{"compound": "monoclinic ordered Sr0.2Ca0.8O", "space_group": "C2/m", "system": "(010) surface plane, 3.4-Å-thick slab", "method": "r2SCAN meta-GGA", "calculated minimum direct band gap [eV]": 2.692}